Simulation summary

r²SCAN+D4 run on NaSr2LaS4 (space group P2/m, No. 10), V_{S}^× center (next to 2 La, 1 Na and 3 Sr), cell size N_atoms = 32 finished: theoretical maximum gap around the Fermi energy = 1.889 eV, theoretical energy gap between occupied and unoccupied states = 0.000 eV